First-principles data

r²SCAN gives Fe3GeMg2 in P63/mmc a states at the Fermi level per eV per atom of its element (Fe 3d) of 0.66, a states at the Fermi level per eV per atom of its element (Ge 4s) of 0.017 and a states at the Fermi level per eV per atom of its element (Ge 4p) of 0.11.
r²SCAN gives Ca2PdPt3 in R-3m a states at the Fermi level per eV per atom of its element (Ca 3d) of 0.22, a states at the Fermi level per eV per atom of its element (Pd 4d) of 0.53 and a states at the Fermi level per eV per atom of its element (Pt 5d) of 0.60.
r²SCAN predicts that CaAu2Al3 in C2/m has a states at the Fermi level per eV per atom of its element (Ca 3d) of 0.38, a states at the Fermi level per eV per atom of its element (Au 5d) of 0.081 and a states at the Fermi level per eV per atom of its element (Al 3p) of 0.37.
r²SCAN predicts that BaMg4Sc in F-43m has a states at the Fermi level per eV per atom of its element (Ba 5d) of 0.75 and a states at the Fermi level per eV per atom of its element (Sc 3d) of 1.73.
r²SCAN gives La3PtAu3 in C2/m a states at the Fermi level per eV per atom of its element (La 5d) of 0.87, a states at the Fermi level per eV per atom of its element (La 4f) of 0.096, a states at the Fermi level per eV per atom of its element (Pt 5d) of 0.11 and a states at the Fermi level per eV per atom of its element (Au 5d) of 0.053.
r²SCAN predicts that Ge4La2MgZn3 in P-4m2 has a states at the Fermi level per eV per atom of its element (La 5d) of 0.62, a states at the Fermi level per eV per atom of its element (La 4f) of 0.15, a states at the Fermi level per eV per atom of its element (Zn 3d) of 0.009, a states at the Fermi level per eV per atom of its element (Ge 4s) of 0.036 and a states at the Fermi level per eV per atom of its element (Ge 4p) of 0.17.
r²SCAN gives Cu3Pd2Zn3 in Pmmm a states at the Fermi level per eV per atom of its element (Pd 4d) of 0.23, a states at the Fermi level per eV per atom of its element (Cu 3d) of 0.10 and a states at the Fermi level per eV per atom of its element (Zn 3d) of 0.008.
r²SCAN predicts that AlCr2W in Imm2 has a states at the Fermi level per eV per atom of its element (W 5d) of 0.024, a states at the Fermi level per eV per atom of its element (Cr 3d) of 0.028 and a states at the Fermi level per eV per atom of its element (Al 3p) of 0.017.
r²SCAN predicts that Mn2Te3 in P63/mcm has a states at the Fermi level per eV per atom of its element (Mn 3d) of 0.11, a states at the Fermi level per eV per atom of its element (Te 5s) of 0.004 and a states at the Fermi level per eV per atom of its element (Te 5p) of 0.41.
r2SCAN+rVV10 predicts that Ag2BaCl8Sb in P-1 has a states at the Fermi level per eV per atom of its element (Ag 4d) of 0.35, a states at the Fermi level per eV per atom of its element (Ba 5d) of 0.034, a states at the Fermi level per eV per atom of its element (Sb 5s) of 0.52, a states at the Fermi level per eV per atom of its element (Sb 5p) of 0.020 and a states at the Fermi level per eV per atom of its element (Cl 3p) of 0.25.
r²SCAN gives Hf5Ti in P-62m a states at the Fermi level per eV per atom of its element (Hf 5d) of 0.57 and a states at the Fermi level per eV per atom of its element (Ti 3d) of 0.84.
r²SCAN gives BaZnSi in P63/mmc a states at the Fermi level per eV per atom of its element (Ba 5d) of 0.30, a states at the Fermi level per eV per atom of its element (Zn 3d) of 0.008 and a states at the Fermi level per eV per atom of its element (Si 3p) of 0.24.